DFT results

According to DFT-PBEsol, Pt_Co in C15 HfCo2 (substituted fraction x = 1/16) (remark: doubtful: two programs disagree under PBEsol) has a spin polarization ratio near the Fermi energy of -17.27 %, a net μ_spin per cell of 5.316 Bohr magnetons and a largest atomic spin magnetic moment of 0.423 Bohr magnetons.

According to DFT-r2SCAN, Rh2NiSn (Fm-3m) (remark: doubtful: the average over energy may be far from the value at the Fermi level itself, and can even change the other way) has a spin polarization ratio near the Fermi energy of -67.77 %.

At the DFT-r2SCAN level, K_Ba in cubic perovskite BaFeO3 (substituted fraction x = 1/8) (remark: doubtful) shows a spin polarization ratio near the Fermi energy of 20.53 %.

At the DFT-r2SCAN level, the (001) surface of Co3PtNi2 (I41/amd) (10.5 Å film) (remark: doubtful) shows a spin polarization ratio near the Fermi energy of -63.32 %.

At the DFT-r2SCAN level, V_Gd^{0} in gadolinium trihydride (P-3c1) (24 atoms per supercell) (remark: doubtful) shows a spin polarization ratio near the Fermi energy of 21.31 %.

According to DFT-HSE06, vanadium replacing Ti in L12 TiPd3 (substituted fraction x = 1/8) has a spin polarization ratio near the Fermi energy of 6.72 % and a largest atomic spin magnetic moment of 2.051 Bohr magnetons.

According to DFT-r2SCAN, FeCoAs4 (P2/m) has a spin polarization ratio near the Fermi energy of 11.14 % and a largest atomic spin magnetic moment of 0.645 Bohr magnetons.

At the r²SCAN+rVV10 level, a neutral O vacancy (next to 1 Cu and 1 Ru) in Ba3RuCu2O9 (P-3m1) (30-atom cell) (remark: doubtful: the cells may be in different spin or electronic states, so their differences needn't come from the stated change) shows a spin polarization ratio near the Fermi energy of 59.03 % and a net μ_spin per cell of 5.043 Bohr magnetons.

At the DFT-r2SCAN level, Nb_Sc in Sc3Ir2CoSn3 (P-62m) (substituted fraction x = 1/9) shows a spin polarization ratio near the Fermi energy of -18.06 %.

According to DFT-PBEsol, a neutral O vacancy (next to 2 Hf) in Ba3Hf2VO9 (P-3m1) (30-atom cell) has a spin polarization ratio near the Fermi energy of 92.54 %, a net μ_spin per cell of 3.997 Bohr magnetons and a largest atomic spin magnetic moment of 1.183 Bohr magnetons.

At the DFT-PBEsol level, Al_Si (site 2 of 2) in CaZrMn4Si4 (P4/mmm) (substituted fraction x = 1/16) (remark: doubtful: the average over energy may be far from the value at the Fermi level itself, and can even change the other way) shows a spin polarization ratio near the Fermi energy of 1.73 %.

At the DFT-PBEsol level, V_Ag^{0} (site 1 of 2) in Ag2MnAlS4 (I-4) (32 atoms per supercell) shows a spin polarization ratio near the Fermi energy of 98.19 %, a net μ_spin per cell of 15 Bohr magnetons and a largest atomic spin magnetic moment of 3.620 Bohr magnetons.

According to DFT-r2SCAN, PtNi2Cu4 (R3m) (remark: doubtful) has a spin polarization ratio near the Fermi energy of -36.41 %.

At the r²SCAN+rVV10 level, Co_Cu in AuCu3 (P63/mmc) (substituted fraction x = 1/18) shows a spin polarization ratio near the Fermi energy of -6.86 % and a largest atomic spin magnetic moment of 1.946 Bohr magnetons.

According to DFT-r2SCAN, Y_Sc in ScCu2O4 (C2/c) (substituted fraction x = 1/4) has a spin polarization ratio near the Fermi energy of 48.49 %, a net μ_spin per cell of 3.999 Bohr magnetons and a largest atomic spin magnetic moment of 0.573 Bohr magnetons.

According to DFT-PBEsol, Sr2CoMoO6 (I4/m) (remark: doubtful: two programs disagree under PBEsol) has a spin polarization ratio near the Fermi energy of -69.67 %.

At the AM05 level, V_Ni^{0} (site 1 of 2) in CuNi2GeO6 (R3) (40 atoms per supercell) (remark: doubtful: the cells may be in different spin or electronic states, so their differences needn't come from the stated change) shows a spin polarization ratio near the Fermi energy of -18.00 % and a net μ_spin per cell of 5.723 Bohr magnetons.

At the optB88-vdW level, Li_Al in γ′-trinickel aluminide (substituted fraction x = 1/8) (remark: doubtful: the average over energy may be far from the value at the Fermi level itself, and can even change the other way) shows a spin polarization ratio near the Fermi energy of -25.61 %.

According to DFT-PBEsol, TiAg2Al(110) surface (P4/mmm) (6.3 Å thin film) has a spin polarization ratio near the Fermi energy of 1.62 % and a largest atomic spin magnetic moment of 0.499 Bohr magnetons.

At the DFT-PBEsol level, Ga_Al in Co2Cu2Al (R-3m) (substituted fraction x = 1/7) shows a spin polarization ratio near the Fermi energy of -33.39 % and a largest atomic spin magnetic moment of 0.992 Bohr magnetons.

At the DFT-r2SCAN level, FeCoPtNi(100) surface (I-4m2) (3.7 Å thin film) (remark: doubtful) shows a spin polarization ratio near the Fermi energy of -74.24 %.

According to DFT-PBEsol, Fe3C (Pnma) has a spin polarization ratio near the Fermi energy of -3.24 % and a largest atomic spin magnetic moment of 1.824 Bohr magnetons.

At the DFT-HSE06 level, VSnO2(11-20) surface (R-3m) (6.1 Å thin film) (remark: doubtful) shows a spin polarization ratio near the Fermi energy of 52.27 %.

At the HISS level, Br_Te (6-fold site) in a sheet of gadolinium tritelluride (substituted fraction x = 1/24) (remark: doubtful) shows a spin polarization ratio near the Fermi energy of 3.75 %.

According to DFT-PBEsol, V_Ni^{0} (site 3 of 3) in CrNi7 (P4/mmm) (32 atoms per supercell) (remark: doubtful) has a spin polarization ratio near the Fermi energy of -28.10 % and a net μ_spin per cell of 0.324 Bohr magnetons.

According to BEEF-vdW, Ge_Co^{0} in TiRuCoGe (F-43m) (32 atoms per supercell) (remark: doubtful: the cells may be in different spin or electronic states, so their differences needn't come from the stated change) has a spin polarization ratio near the Fermi energy of 41.49 % and a net μ_spin per cell of 7.001 Bohr magnetons.

At the DFT-HSE06 level, the (100) surface of LuCoH3 (Cmcm) (5.3 Å film) (remark: doubtful) shows a spin polarization ratio near the Fermi energy of -1.03 %.

According to DFT-r2SCAN, V_Fr^{0} in Fr2MoCl6 (Fm-3m) (36 atoms per supercell) has a spin polarization ratio near the Fermi energy of 99.98 %, a net μ_spin per cell of 7 Bohr magnetons and a largest atomic spin magnetic moment of 1.329 Bohr magnetons.

At the BLYP level, CrIr3(111) surface (Pm-3m) (4.4 Å thin film) (remark: doubtful) shows a spin polarization ratio near the Fermi energy of 23.25 %.

At the DFT-PBEsol level, Zr2FeIn(110) surface (P4/mmm) (4.4 Å thin film) shows a spin polarization ratio near the Fermi energy of -2.47 %.

At the DFT-PBEsol level, Ge substituting for Si in Ni7Si (Fm-3m) (1 in 4) (remark: doubtful: the average over energy may be far from the value at the Fermi level itself, and can even change the other way) shows a spin polarization ratio near the Fermi energy of -33.55 %.

At the DFT-r2SCAN level, EuGa2Al2(100) surface (I4/mmm) (8.4 Å thin film) shows a spin polarization ratio near the Fermi energy of 48.48 % and a largest atomic spin magnetic moment of 7.009 Bohr magnetons.